1. AgFeS2 (I-42d), neutral S vacancy, 40-atom cell: DFT-r2SCAN net spin moment of the cell 0.000 μB, largest spin moment on one atom 3.509 μB